compound  case  theory  remark  result
amorphous SiO<sub>2</sub> surface bearing 4.1 OH groups per nm²  Mo(CO)6 adsorbed on a full inhibitor layer of benzotriazole (bound by benzotriazole + OH* → C6H4N3* + H2O; 2.1 per nm²), less one molecule per cell,, 1.45 nm² slab cell, gas phase at 10 Pa  transition-state theory on HSE06-D3(BJ)//r2SCAN+rVV10  not checked against measurements; one patch of a glass that a learned potential made; the reference layer relaxed to a lower form; the slab has a lower form; with estimated vibrations  log10 of the equilibrium fractional coverage of the molecular (non-dissociated) precursor state at 250 °C, ignoring its reactions -7.0
B20 CoSi  gallium-on-silicon substitution  DFT-r2SCAN  not checked against measurements  Ω<sub>rel</sub> 3.1 Å^3; formation energy sensitivity to equibiaxial tensile strain in the (001) plane, ∂E<sub>form</sub>/∂ε -58 meV/%; dE_f/dε (uniaxial stress ∥ [100], tensile ε > 0) -21 meV/%
undercoordinated Si atom (two bonds to O, one to Si, one dangling) near the boundary between SiO<sub>2</sub> and the (110) surface of Si<sub>0.75</sub>Ge<sub>0.25</sub> strained to a Si substrate  1.4 Å into the amorphous SiO2 from interface 1, total charge 0, reaction: Si-H → H in one of that atom's back bonds  HSE06 + transition-state theory with a kT/h prefactor  one path at one site in one model; the bonds that change differ from those named; a lower spin state wasn't relaxed; this method missed its lab check  log₁₀ of the forward reaction rate (s⁻¹) including zero-point energy at 125 °C -21.2; log₁₀ of the forward reaction rate (s⁻¹) including zero-point energy at 400 °C -7.0; decadic logarithm of the ZPVE-corrected rate constant of the reverse reaction in s⁻¹ at 125 °C 0.7; decadic logarithm of the ZPVE-corrected rate constant of the reverse reaction in s⁻¹ at 400 °C 5.9
gaseous (cyclopentadienyl)trimethoxotitanium (TiCp(OMe)3)  Ti atom (bonded to 3 O and 5 C), isolated molecule  r2SCAN on r2SCAN+rVV10 geometries  -  ground-state Bader charge of Ti 2.12 e; Q<sub>Bader</sub> of Ti (final state, incl. core-hole charge) 1.86 e
clean (100) face of TiN versus amorphous Si<sub>3</sub>N<sub>4</sub> carrying 4.3 NH<sub>2</sub> and 4.3 NH groups per square nanometer  initial uptake of tricarbonyl(trimethylenemethane)ruthenium after the inhibitor pyrrole (100 Pa; a layer with a one-molecule gap in each cell wherever it stays), precursor pressure of 10 Pa  transition-state theory on rev-vdW-DF2//r2SCAN+rVV10 (no better than guessing on published processes)  this method missed its lab check on sticking probabilities; first steps on ideal surfaces, not a film's selectivity; one patch of a glass that a learned potential made; the limits are for a further step that takes 1 s or no time; the slab has a lower form; this approach missed its lab check on selectivity; uptake on Si3N4 is rough; uptake on TiN(100) is rough  lower bound on log10 of the TiN(100):Si<sub>3</sub>N<sub>4</sub> uptake-rate ratio at 150 °C -5.1; lower bound on log10 of the TiN(100):Si<sub>3</sub>N<sub>4</sub> uptake-rate ratio at 250 °C -4.1; lower bound on log10 of the TiN(100):Si<sub>3</sub>N<sub>4</sub> uptake-rate ratio at 350 °C -3.4; upper bound on log10(r_TiN(100)/r_Si<sub>3</sub>N<sub>4</sub>) at 150 °C 6.1; upper bound on log10(r_TiN(100)/r_Si<sub>3</sub>N<sub>4</sub>) at 250 °C 6.3; upper bound on log10(r_TiN(100)/r_Si<sub>3</sub>N<sub>4</sub>) at 350 °C 5.3
amorphous InGaZnO4 of low density (5.24 g/cm³)  O atom (bonded to 1 In and 2 Zn; 3.53 Å from the defect) at interstitial H (charge +1; as a hydroxyl; nearest metals Zn at 2.7 Å, Zn at 2.7 Å, Zn at 2.7 Å, Zn at 3.5 Å and In at 3.8 Å)  DFT-r2SCAN  such values missed their lab check; a learned potential made the glass  ¹⁷O quadrupolar coupling constant C_Q 5.00 MHz; asymmetry parameter of the nuclear quadrupole interaction 0.46
amorphous HfO<sub>2</sub> surface bearing 6.7 OH groups per nm²  reaction [C2H2N3]* + Hf(NMe2)4 → NMe2* + [C2H2N3]Hf(NMe2)3* (Hf(NMe2)4 = tetrakis(dimethylamido)hafnium) at a full inhibitor layer of 1,2,4-triazole (bound by triazole + OH* → C2H2N3* + H2O; 4.2 per nm²), 1.19 nm² supercell  r2SCAN+rVV10  not checked against measurements; an unconfirmed saddle; one patch of a glass that a learned potential made  transition-state energy relative to the separated reactants -0.14 eV; activation energy from the adsorbed state 1.19 eV
2,2,6,6-tetramethyl-3,5-heptanedione (enol) adsorbed on TiN(111), with a full layer of O in the places of the next N  intact molecule, surface coverage 0.68 nm^-2  rev-vdW-DF2  an idealized termination; a bond of the surface opens  minimum O-Ti distance between adsorbate O and surface Ti 1.96 Å
amorphous Ta<sub>2</sub>O<sub>5</sub> surface bearing 4.7 OH groups per nm²  bis(ethylbenzene)molybdenum adsorbed, 1.27 nm² slab cell, gas phase at 10 Pa  transition-state theory on HSE06-D3(BJ)//r2SCAN+rVV10  not checked against measurements; crowded by its periodic images; one patch of a glass that a learned potential made; the slab has a lower form  log10 of the equilibrium fractional coverage of the molecular (non-dissociated) precursor state at 250 °C, ignoring its reactions -0.2
bare buckled-dimer Ge(100), p(2×2) cell, following HF adsorption to 0.8 × 10¹⁴ molecules cm⁻²  reaction HF(g) → HF(surface, split or whole), 1.28 nm² surface cell  rev-vdW-DF2//r2SCAN+rVV10  r2SCAN+rVV10 missed its lab check on metals  mean energy change of the reaction on going from zero to this coverage -1.27 eV
gaseous SnCl4(NHMe2)  name: tetrachloro(dimethylamine)tin  PBE0-D3(BJ)//ωB97X-D3(BJ)  not checked against measurements  vertical ionization energy 10.34 eV; adiabatic ionization potential (cation consists of loosely bound fragments) 8.44 eV; EA (vertical) 0.90 eV; electron affinity E(optimized neutral) − E(optimized anion) 2.14 eV; vertical electron detachment energy of the anion 3.10 eV
reaction RuO(tmm)* → RuO* + tmm* on Ru(10-11)  tmm: trimethylenemethane  rev-vdW-DF2  this method missed its lab check; DFT didn't follow the whole path  barrier height from the adsorbed reactant to the transition state 0.65 eV
scandium-doped Hf<sub>0.75</sub>Zr<sub>0.25</sub>O<sub>2</sub> in the polar Pca2_1 phase, Sc on 6.25% of cation sites with compensating V_O on 1.56% of O sites  cell and ions relaxed to zero stress, single Hf<sub>23</sub>Zr<sub>7</sub>Sc<sub>2</sub>O<sub>63</sub> SQS cell, single-domain state, 1 along the long axis, 3 along P measured from the fluorite phase  r2SCAN+rVV10  not checked against measurements  piezoelectric coefficient e<sub>33</sub> -1.28 C/m²; piezoelectric coefficient e<sub>31</sub> -1.33 C/m²; piezoelectric coefficient e<sub>32</sub> -1.41 C/m²; piezoelectric coefficient e<sub>15</sub> -0.19 C/m²; piezoelectric coefficient e<sub>24</sub> 0.64 C/m²
wurtzite Al0.67Sc0.33N with Y on 16.7% of the cation sites  stress-free, one quasi-random Al24Sc16Y8N48 cell, single domain  r2SCAN+rVV10  not checked against measurements  stiffness coefficient C11 255 GPa; stiffness coefficient C12 150 GPa; stiffness coefficient C13 130 GPa; stiffness coefficient C33 168 GPa; stiffness coefficient C44 96 GPa
gas-phase dissociative electron attachment e⁻ + RuEt(CO)2 → RuEt(CO)⁻ + CO  -  ωB97M-V//ωB97X-D3(BJ)  not checked against measurements; unsure, as CCSD(T) disagrees; a ground state's spin is unsure  0 K thermochemical limit for the reaction 1.04 eV
amorphous In-Zn oxide (In:Zn = 1:3)  O atom (neighbours Zn at 2.02 Å (which has 4 O), Zn at 2.03 Å (4 O), Zn at 2.08 Å (4 O), In at 2.17 Å (6 O)), defect-free, quenched sample 4, 1 eV broadening, energy scale calibrated to ZnO's measured peak  r2SCAN with half a core hole  such values missed their lab check; a learned potential made the glass  O K-edge absorption onset at a cross section of 0.25 Mb 531.70 eV; intensity-weighted mean energy of the O K-edge absorption (528–548 eV) 538.44 eV; O K-edge NEXAFS peak position (1st of 3) 534.8 eV; O K-edge absorption peak energy (2nd of 3 peaks) 538.6 eV; energy of the 3rd of 3 peaks in the O K-edge XAS spectrum 546.1 eV
hexagonal GaN  vacant gallium site, charge -1, spin 1, about Cs symmetry, nucleus: Ga with 4 N at 1.86 to 1.99 Å, 3.32 Å from the atom with the most spin, mean of 2 alike  DD-PBE0 on HSE06 geometries  the isotropic part lacks core polarization  isotropic hyperfine parameter a(⁶⁹Ga) -6.18 MHz; anisotropic part (A∥ − a<sub>iso</sub>)/2 of the ⁶⁹Ga hyperfine interaction -0.21 MHz
4H-SiC  magnesium-on-silicon substitution, ground-state structure at each charge state q  DD-r2SCAN  not checked against measurements  relaxation volume (charge state -1, electron reservoir at the VBM) 7.8 Å^3; Ω<sub>rel</sub> for q = -1 with E<sub>F</sub> at the conduction-band minimum 7.3 Å^3; slope of defect formation energy vs. (001) biaxial tensile strain, charge state -1, Fermi level at VBM -166 meV/%; rate of change of the formation energy with uniaxial-stress tensile strain along [100], q = -1, Fermi energy at the valence band edge, lowest value over orientations -100 meV/%; strain coefficient of the formation energy (tension positive) for uniaxial loading along [100] with free lateral relaxation, most positive over orientations, charge -1, Fermi level at E<sub>V</sub> -49 meV/%
reaction Cu(hfac)(vtms)* → Cu(vtms)* + hfac* on Al-terminated θ-CuAl2(001) precovered with 5.5 CH3 per nm²  1.83 nm² cell, hfac: hexafluoroacetylacetonate, vtms: vinyltrimethylsilane, SiC5H12  rev-vdW-DF2  this method missed its lab check on clean surfaces' barriers; the surface itself rearranges; the layer rearranges into a higher form than its reference, and a lower one may exist  apparent activation energy relative to the gas-phase reactant -1.96 eV; E<sub>TS</sub>(covered) − E<sub>TS</sub>(clean), both relative to the gas phase 1.27 eV
cubic CaF<sub>2</sub>  sodium-on-calcium substitution, chemical potentials referenced to the elemental phases  DFT-HSE06  a lower state may be missing; not checked against measurements  formation energy with the Fermi level at midgap 4.17 eV; defect charge state q (E<sub>F</sub> at midgap) -1 e; ΔE<sub>f</sub>(q = +1) with the Fermi energy at the VBM 7.04 eV; ΔE<sub>f</sub>(q = 0) with the Fermi energy at the VBM 7.65 eV; ΔE<sub>f</sub>(q = -1) with the Fermi energy at the VBM 8.89 eV
reaction Al(CH3CH(CH3)O)(CH3)2* → Al(CH3CH(CH3)O)(CH3)* + CH3* on Al-terminated Al3Ti(110)  -  RPBE//rev-vdW-DF2  no saddle, as the path falls straight to the products; a reactant or product has no intact minimum  highest energy on the proposed pathway, relative to the vapor-phase reactant -0.67 eV
gas-phase dissociation SnH2(SiH3)⁺ → SnH2⁺ (as loosely held pieces) + SiH3  -  ωB97M-V//ωB97X-D3(BJ)  not checked against measurements  0 K dissociation energy 2.33 eV
the reaction Al(CH3CH(CH2)CH3)2* → Al(CH3CH(CH2)CH3)* + CH3CH(CH2)CH3* on Al-terminated Al3Ta(110)  -  RPBE//rev-vdW-DF2  only an estimate, as no saddle converged; the top lies below the separated reactants or products  barrier height from the adsorbed reactant to the transition state -0.08 eV
amorphous In-Ga-Zn oxide (In:Ga:Zn = 3:1:2)  O atom (bonded to 1 In and 2 Zn at 1.88 to 2.04 Å), defect-free, quenched sample 5  r2SCAN with semicore states  such values missed their lab check; a learned potential made the glass  ¹⁷O quadrupolar coupling constant C_Q 4.00 MHz